Calculated properties

chalcopyrite ZnGeP2 [I-42d], Re on the Ge site (Re(Ge)), sublattice concentration 1/8; r2SCAN+D3(BJ)-ATM; substitution energy 1.43 eV
FeCo2Ni2 [R3m]; MACE-MPA-0 (machine-learned potential); lowest optical phonon at the zone centre (negative if imaginary) 80.54 cm⁻¹
Co5InAl4(101) [P4/mmm], 11.1 Å thick film; r²SCAN (remark: doubtful); magnetic moment 0.31 μB/atom
In2CrAlO6 [R3], Hg on the Al site (Hg(Al)), sublattice concentration 1/4; HSE06 (remark: doubtful: the run may have ended in a false, metastable or unconverged electronic or spin state); substitution energy 9.78 eV
CaZnIn5 [P4/mmm], Na substituting for Ca, 1 in 4; PET-OMAD-S (machine-learned potential); substitution energy 1.07 eV
In2PAs(100) [Pmn21], 6.3 Å thick film; PBEsol; surface energy 0.67 J/m2
Ni2Si [Pmmn], neutral Ni vacancy (12-fold site), 36-atom cell, Si-rich; AM05 (remark: doubtful: it includes the strain energy of another functional's geometry); formation energy 0.37 eV
SrGeF6 [Fm-3m]; r2SCAN+rVV10 (remark: doubtful); hole mass (harmonic mean over directions) 6.470 m_e